{"compound": "Ge3SnPb4", "space_group": "Cm", "method": "GGA-PBEsol", "remark": "doubtful: the cell and its end members may not have kept one structure", "mixing enthalpy with respect to Fmm2 Ge3Sn5 and Fmm2 Ge3Pb5 [meV/atom]": 8.697}